Calculated properties

## discandium carbide (No. 164), Mg_Sc center, 1 in 18
GGA-PBEsol results
DOS near EF (about ±0.4 eV): 0.764 states/eV per atom